At the OFR2 level, Nb15 Sn1 in Pm-3m (remark: doubtful: it includes the strain energy of another functional's geometry) shows a heat of formation of -0.03 eV/atom. According to r2SCAN, Ge1 Sc1 Y1 in I4/mmm has a heat of formation of -0.86 eV/atom.